{"compound": "Al self-diffusion along the coherent interface of Al(111) with Ti-terminated TiN(111)", "system": "matched at 1:1 surface cells, rotated by 0°, TiN strained by -5.6% and -5.6%", "method": "DFT (r2SCAN)", "remark": "this method missed its lab check; an idealized interface", "aluminum vacancy migration barrier in the [-101] direction [eV]": 0.78, "aluminum vacancy migration barrier in the [1-21] direction [eV]": 0.78}
{"compound": "self-diffusion in bulk Al", "method": "DFT-PBEsol", "remark": "the same calculation in r2SCAN missed its lab check", "migration barrier of the Al vacancy [eV]": 0.63, "migration barrier of the Al self-interstitial [eV]": 0.11}